Calculated properties

When NiAs-type RhBi [No. 194] is calculated with PW91, the electronic density of states near the Fermi level (within about 0.2 eV) is 0.649 states/eV per atom and the average electron speed at the Fermi level is 6.042 10⁵ m/s. When SrBaPbF6 [P3m1] is calculated with SevenNet-0 (machine-learned potential), the bulk modulus is 62 GPa. When In2Al3P3As2 [No. 160] is calculated with DFT (PBEsol), the speed of sound (shear waves, polycrystal) is 3.058 km s⁻¹ and the Debye temperature ΘD from the average sound velocity is 355.0 K. When the NbMo(010) surface [No. 65] (9.1 Å thick layer) is calculated with DFT-LDA (remark: doubtful: it includes the strain energy of another functional's geometry), the surface energy γ is 2.84 J m⁻². We ran DFT (PBE) on the tetragonal Fe2As(100) surface [No. 129] (5.5 Å thick layer) and found that its surface energy γ is 1.40 J m⁻². We ran r2SCAN meta-GGA on the InBP2(11-20) surface [No. 160] (7.3 Å thick layer) and found that its surface energy γ is 0.21 J m⁻². When GaIn2P2As [No. 8] is calculated with DFT (PBEsol), the bulk modulus is 67 GPa. We ran PBE+D3(BJ) on a sheet of W3S4Se2 [Cm] (2 layers) (remark: doubtful) and found that its average electron effective mass is 0.65 m0. We ran PBE+D3(BJ) on a 2D sheet of LiCuHf2Se5 [No. 63] (1 ML) and found that its cleaving energy is 0.54 J m⁻². We ran HSE06@PBE on the In2GaP3(100) surface [No. 119] (8.2 Å thick layer) and found that its computed energy band gap is 1.90 eV. When Au3Ag3In2 [No. 3] is calculated with optB88-vdW, the electronic density of states near the Fermi level (within about 0.4 eV) is 0.297 states/eV per atom. When the (110) surface of LiCaMg2 [P4/mmm] (5.1 Å film) is calculated with DFT (PBEsol), the surface energy γ is 0.67 J m⁻². We ran DFT-LDA on the Ti8CN3(100) surface [No. 65] (3.5 Å thick layer) (remark: doubtful: it includes the strain energy of another functional's geometry) and found that its surface energy γ is 2.88 J m⁻². When Zn2SSe [Cm] is calculated with DFT (PBE), the mean high-frequency relative permittivity is 6.638 and the static refractive index n(0) averaged over directions is 2.576. When the TaNbSe3(010) surface [No. 11] (5.2 Å thick layer) is calculated with RPBE, the VBM depth below vacuum is 4.57 eV. We ran DFT (PBEsol) on the LaCo2B2(100) surface [No. 139] (7.1 Å thick layer) and found that its mean nearest-neighbour distance is 2.115 Å, its separation of the film's two opposite outermost atomic planes is 5.510 Å and its minimum distance between any two atoms is 1.907 Å.